Computed values

Ba2O6SrTe in R-3, #148 / HSE06 hybrid DFT / calculated minimum direct band gap: 5.54 eV / D_calc: 6.15 g/cc / formation energy ΔEcp relative to the most competing phases: -48 meV/atom
B3Cd5ClO9 in Cm, #8 / HSE06 hybrid DFT / calculated minimum direct band gap: 3.63 eV
CsInO2 in P6_3/mmc, #194 / HSE06 hybrid DFT / calculated minimum direct band gap: 3.58 eV
CuZn4AsTe3 in P63mc / HSE06+D3 / calculated minimum direct band gap: 1.30 eV / D_calc: 6.00 g/cc